Simulation summary

VMo<sub>2</sub>PtS<sub>8</sub> (No. 10); rev-vdW-DF2; formation energy per atom: -0.69 eV per atom
Li3PO4 (I-42m); r²SCAN; formation energy per atom: -2.63 eV per atom [measured: Li3PO4 (phase not stated): formation enthalpy = -2095.8 kJ/mol, or -2.7152 eV/atom (298.15 K)]
ScPt<sub>7</sub> (No. 225); GGA-PBEsol; formation energy per atom: -0.52 eV per atom
Si4CGe3 (P3m1); HSE06; formation energy per atom: 0.32 eV per atom
Ti<sub>3</sub>CrSi<sub>4</sub> (No. 166); r²SCAN (remark: doubtful: it includes the strain energy of another functional's geometry); formation energy per atom: -0.33 eV per atom
c-Zr<sub>3</sub>N<sub>4</sub> (No. 220); LDA (remark: doubtful: it includes the strain energy of another functional's geometry); formation energy per atom: -2.20 eV per atom
GeSc<sub>2</sub>S<sub>4</sub> (No. 66); MS2 (remark: doubtful: it includes the strain energy of another functional's geometry); formation energy per atom: -1.44 eV per atom
UAgGa (No. 194); PBEsol+D3(BJ)-ATM; formation energy per atom: 0.05 eV per atom